1. Al₂Cu (Cmcm), Ga dopant on an Al site (next to 8 Al and 4 Cu), substitution level 1/24: PBEsol DOS within ~0.4 eV of E_F 0.335 states/eV per atom
2. Ba₃BiSbSr (Imm2): LAK DOS within ~0.4 eV of E_F 0.453 states/eV per atom
3. cobalt (Co), (001)-cut slab, slab thickness of about 12 Å: RPBE work function φ 3.68 eV
4. stishovite (silica) (P4₂/mnm), N dopant on an O site, substitution level 1/16: r2SCAN+rVV10 substitution energy E_sub 4.70 eV
5. GaO₃Sc (Cm), Cd dopant on a Sc site (6-fold site), substitution level 1/6: PBE substitution energy E_sub 7.40 eV
6. ordered Ta₀.₅Nb₀.₅C(112̄0) slab (P6̄m2), 6.1 Å thick layer: PBEsol mean nearest-neighbour (NN) spacing 2.099 Å, extent of the slab's atomic coordinates along the surface normal 4.416 Å, minimum nearest-neighbour distance 2.027 Å
7. ordered Hf₀.₅Zr₀.₅N (P4/mmm): LDA DOS within ~0.4 eV of E_F 0.317 states/eV per atom, modulus of rigidity (Hill average) 174.0 GPa, Young's modulus E in the Hill approximation 435.6 GPa, ν_VRH 0.252, longitudinal acoustic velocity (polycrystalline average) 6.955 km/s, transverse sound velocity v_t of the polycrystalline aggregate 4.005 km/s
8. CN₂V₂Zr(112̄0) slab (P3m1), 7.6 Å thick layer: PBEsol DOS within ~0.2 eV of E_F 0.518 states/eV per atom
9. BaLiTeF (P4/nmm), (100) surface, 4.5 Å film: PBE E_vac − E_CBM 2.60 eV
10. Co₂FeNi₃ (C2/m): PBEsol DOS within ~0.2 eV of E_F 1.093 states/eV per atom, degree of spin polarisation around E_F -71.31 %, maximum local spin moment 2.560 μ_B
11. WMoReS6 (Cm), sheet, 1 layer: r2SCAN+D3(BJ) cleavage energy E_cl 0.46 J/m²
12. N₂ScY(110) slab (P4/mmm), 7.0 Å thick layer: PBEsol (remark: doubtful: the gap is so narrow that the bands may be crossed or inverted) calculated lowest direct bandgap 0.048 eV
13. Cs3CdPb2F9 (P-3m1): PBEsol E_form -2.49 eV atom⁻¹
14. ordered GeS₀.₅Se₀.₅, neutral Ge vacancy (next to 2 S and 1 Se) in a sheet, 32-atom host supercell: PBEsol vertical height h between the lowest and highest atoms 2.830 Å, average outward relaxation of the first-neighbor shell around the defect 0.250 Å, maximum displacement of a host atom from its unrelaxed position 0.298 Å
15. Pd₃Pt₂ (C2/m): EAM (force field) compression modulus 263 GPa
16. cadmium oxide (CdO), (110)-cut slab, slab thickness of about 14 Å: LDA ionisation energy 6.06 eV
17. MgTiO3, (0001) film, about 9 Å thick, with Ge for the outermost Ti: PBE ionisation energy 7.20 eV
18. Si₄TaW(010) slab (Cmmm), 4.0 Å thick layer: r2SCAN+SOC DOS within ~0.2 eV of E_F 0.942 states/eV per atom
19. hexagonal diamond Sn (P63/mmc): PBEsol DOS within ~0.4 eV of E_F 0.124 states/eV per atom
20. ordered ZrGe₀.₅Si₀.₅O₄ (I4̄), neutral Zr vacancy (site 1 of 2), 24-atom simulation cell, with respect to the elemental phases: PBE E_form 16.05 eV
21. ordered GeS₀.₇₅Se₁.₂₅(100) slab (C2), 10.2 Å thick layer: PBE mean nearest-neighbour (NN) spacing 2.315 Å, extent of the slab's atomic coordinates along the surface normal 10.30 Å, minimum nearest-neighbour distance 2.228 Å
22. GaVC2 (R3m), Hf substituting for V, 1 in 7: PBE lattice parameter along the a axis 3.337 Å, c 15.84 Å, avg. dopant–NN distance (4 neighbors) 2.167 Å, relative change in volume per atom 2.383 %
23. zinc-blende Si₀.₅Ge₀.₅ (F4̄3m): r2SCAN (remark: doubtful: the k-points may have missed a band edge, or a crossing of bands) calculated widest DOS gap near the Fermi level E_F 0.879 eV, calculated energy of the lowest unoccupied state relative to the highest occupied state 0.879 eV; vs experiment: Si0.5Ge0.5 (alloy, amorphous): optical gap = 1.43 eV (film, hydrogenated a-Si,Ge:H, about 50 at.% Ge, magnetron sputtered, Tauc plot)
24. rammelsbergite (nickel diarsenide), Pd dopant on a Ni site, substitution level 1/8: PET-OMat-S (machine-learned potential) substitution energy E_sub -0.01 eV
25. AlN₃ScY(112̄0) slab (P3m1), 8.0 Å thick layer: r2SCAN calculated VBM–CBM gap 1.05 eV
26. HfS₆Zr₂(101̄0) slab (P3̄m1), 8.1 Å thick layer: HSE06 ionisation energy 7.11 eV
27. TaCr2 (P63/mmc), (10-10) surface, 12.6 Å film: PBEsol (remark: doubtful) mean nearest-neighbour (NN) spacing 2.483 Å, extent of the slab's atomic coordinates along the surface normal 11.13 Å, minimum nearest-neighbour distance 2.220 Å
28. Ag₉AuIn₂ (P4/mmm), neutral native Au interstitial, 24-atom simulation cell, with respect to the elemental phases: PET-MAD-S 1.6 (machine-learned potential) E_form 2.88 eV
29. LiSbSe₂(010) slab (P2₁/m), 11.5 Å thick layer: revPBE+D3(BJ) (remark: doubtful: it includes the strain energy of another functional's geometry) surface energy 0.38 J/m²
30. Ge4SSe3 (Pm), Al substituting for Ge (site 3 of 4), 1 in 16: r2SCAN+rVV10 net spin magnetisation per cell 1 μ_B, maximum local spin moment 0.176 μ_B
31. chalcopyrite copper gallium diselenide (I4̄2d), neutral Cu vacancy, 32-atom host supercell: PBE average outward relaxation of the first-neighbor shell around the defect -0.102 Å, maximum displacement of a host atom from its unrelaxed position 0.108 Å
32. AlCoCuTi (Pmm2): EAM (force field) (remark: doubtful: it relaxed to a cell whose proportions differ from the given one's by over 8%) average volume per atom 14.3 Å3/atom